Simulation summary

Calculations on Zn substituting for In (site 1 of 4) in RhIn5 (space group Pmma) (1 in 20) with HSE06 hybrid DFT yield a DOS within ~0.4 eV of E$_F$ of 0.307 states/eV per atom.
With DFT (PBEsol), we obtain for Au substituting for Sn in 4H-SnS2 (space group P63mc) (1 in 18) (remark: doubtful) a total spin moment m$_s$ of the cell of 0.000 Bohr magnetons and a maximum site-projected spin moment of 0.000 Bohr magnetons.
With RS-DDH, we obtain for a Ge$_{O}$ center in AgNCO (space group P2$_1$/m) (1 out of 8) (remark: doubtful) a calculated largest energy gap near the Fermi level of 2.055 eV.
Calculations on Sn$_2$Ag$_3$Cu$_3$Sb$_2$ (space group Pm) with PET-OMat-S (machine-learned potential) yield a θ$_D$ from the mean sound velocity of 175.0 K.
With HISS+SOC, we obtain for NbTa$_3$TiC$_4$ (space group Cm) a calculated band gap of 0.00 eV.
Calculations on a (11$\bar{2}$0)-oriented surface of FeBaO$_6$I (space group P312) (7.9 Å thick) with r2SCAN+rVV10 (remark: not the ground state) yield a net spin moment of 0.41 μ_B/atom.
Calculations on a (0001)-oriented surface of hcp Hf (12.5 Å thick) with rSCAN yield a DOS within ~0.2 eV of E$_F$ of 1.082 states/eV per atom.
Calculations on Rb2AgCrCl6 (space group Fm-3m) with DD-r2SCANH yield a calculated largest energy gap near the Fermi level of 3.863 eV, a calculated HOMO-LUMO gap of 3.863 eV and a maximum site-projected spin moment of 3.029 Bohr magnetons.